[GGA-PBEsol] YSc4N5 (C2/m, no. 12): lowest optical phonon at the zone centre (negative if imaginary) = 182.1 cm⁻¹
[GGA-PBEsol] Hf5Zr (P-6m2, no. 187): lowest optical phonon at the zone centre (negative if imaginary) = 35.64 cm⁻¹
[GGA-PBEsol] InAlO3 (R3c): lowest optical phonon at the zone centre (negative if imaginary) = 144.8 cm⁻¹, mean electronic relative permittivity = 4.213
[SevenNet-l3i5 (machine-learned potential)] AgInSTe (R3m, no. 160): lowest optical phonon at the zone centre (negative if imaginary) = 51.34 cm⁻¹
[GGA-PBEsol] ScCu2N2I (P-6m2, no. 187): lowest optical phonon at the zone centre (negative if imaginary) = 38.49 cm⁻¹
[PET-MAD-S 1.6 (machine-learned potential)] LaB5C (P4mm, no. 99): lowest optical phonon at the zone centre (negative if imaginary) = 154.3 cm⁻¹
[Stillinger-Weber (force field)] ordered ZnSe0.5Te0.5 (P3m1, no. 156): lowest optical phonon at the zone centre (negative if imaginary) = 76.22 cm⁻¹
[MACE-MPA-0 (machine-learned potential)] CoAg (P-6m2, no. 187): lowest optical phonon at the zone centre (negative if imaginary) = 82.49 cm⁻¹